{"compound": "monoclinic Hg2MgSe6Zn3", "space_group": "Cm", "method": "DFT-PBEsol", "⟨dNN⟩ (Se site, 4-fold coordination) [Å]": 2.536}